First-principles data

PBEsol+DMFT predicts that YTiAl (P4/nmm) (constrained to the YHfAl lattice) has a highest long-lived on-site d-electron moment in the paramagnetic (PM) phase of 0.417 μB, a max. d-shell μ<sub>inst</sub> of 1.704 μB and a quasiparticle mass enhancement of 1.207. PBEsol+DMFT predicts that La<sub>2</sub>CoAg<sub>3</sub>Si<sub>4</sub> (C222) (remark: not the ground state) has a highest long-lived on-site d-electron moment in the paramagnetic (PM) phase of 0.907 μB, a max. d-shell μ<sub>inst</sub> of 1.565 μB and a quasiparticle mass enhancement of 2.402. PBEsol+DMFT predicts that TaTiC<sub>2</sub> (P4/mmm) has a highest long-lived on-site d-electron moment in the paramagnetic (PM) phase of 0.043 μB, a max. d-shell μ<sub>inst</sub> of 1.500 μB and a quasiparticle mass enhancement of 1.041. PBEsol+DMFT predicts that Co<sub>2</sub>NiPt<sub>2</sub>Cu (I4/mmm) has a highest long-lived on-site d-electron moment in the paramagnetic (PM) phase of 1.384 μB, a max. d-shell μ<sub>inst</sub> of 1.823 μB and a quasiparticle mass enhancement of 3.037. PBEsol+DMFT predicts that TaMoGe2Si2 (C2/m) has a highest long-lived on-site d-electron moment in the paramagnetic (PM) phase of 0.037 μB, a max. d-shell μ<sub>inst</sub> of 1.722 μB and a quasiparticle mass enhancement of 1.041. PBEsol+DMFT gives full-Heusler TiFe<sub>2</sub>Sn (sheared by +5.4% between the [001] and [110] axes) a highest long-lived on-site d-electron moment in the paramagnetic (PM) phase of 0.139 μB, a max. d-shell μ<sub>inst</sub> of 1.675 μB and a quasiparticle mass enhancement of 1.509. PBEsol+DMFT predicts that WMoS<sub>3</sub>Se (Cm) has a highest long-lived on-site d-electron moment in the paramagnetic (PM) phase of 0.000 μB and a max. d-shell μ<sub>inst</sub> of 1.724 μB. PBEsol+DMFT predicts that Zr2VC3 (P-3m1) has a highest long-lived on-site d-electron moment in the paramagnetic (PM) phase of 0.192 μB, a max. d-shell μ<sub>inst</sub> of 1.734 μB and a quasiparticle mass enhancement of 1.144.